DFT results

HISS predicts that O-site N with added H close to the a-SiO<sub>2</sub>/a-InGaZnO<sub>4</sub> interface (3.0 Å into the amorphous InGaZnO4 from interface 1) (remark: one site in one model; includes a wider rearrangement of the stack; an unsure charge correction; the passivant doesn't stay bonded at the defect; not checked against measurements) has a DFT reaction energy of passivation against H<sub>2</sub> molecules, E<sub>F</sub> at mid-gap in amorphous InGaZnO<sub>4</sub> (negative values exothermic) of -2.14 eV. rev-vdW-DF2//r²SCAN+rVV10 predicts that CF<sub>2</sub> adsorbed on the clean adatom–rest-atom reconstructed Ge(111)-(2×2) surface (coverage 0.60 per nm², reacted: its C on 2 Ge, inserted into a surface bond, and in the surface 1 Ge-Ge bond opened) (remark: the same calculation in r2SCAN+rVV10 missed its lab check; other products may be lower) has an E<sub>ads</sub> for reactive adsorption from the gas phase (negative if exothermic) of -2.06 eV.